DFT-r2SCAN predicts that Ce2Ni3Si5 [No. 72] has a formation energy of -0.8 eV per atom.

DFT-r2SCAN gives PtGeO4 [Cmmm] a formation energy of -1.2 eV per atom.

DFT-r2SCAN gives CaNi4Sn2Sr [No. 187] a formation energy of -0.3 eV per atom.

DFT-r2SCAN gives hafnium oxysulfide [No. 129] a formation energy of -2.8 eV per atom.

r2SCAN+U predicts that Cu2La3O8Yb [No. 99] has a formation energy of -2.9 eV per atom.

r2SCAN+rVV10 gives C14H8F6N2 [No. 14] a formation energy of -0.4 eV per atom.

DFT-r2SCAN gives TiVIr2 [Amm2] a formation energy of -0.8 eV per atom.

r2SCAN+rVV10 predicts that BiCe3Rb4Te8 [No. 166] has a formation energy of -1.4 eV per atom.